{"compound": "ordered In0.5Ga0.5Te", "space_group": "P4/mmm", "system": "at p = 6 GPa", "method": "HSEsol", "remark": "doubtful", "mean Fermi velocity [10⁵ m/s]": 8.400}